| Crystal | Space group | Case | Theory | Volume [A^3/atom] |
|---|---|---|---|---|
| ordered Sc0.875In0.125N | C2/m | biaxial ε_∥ = -1%, (010) plane | r2SCAN+D3(BJ)-ATM | 11.3 |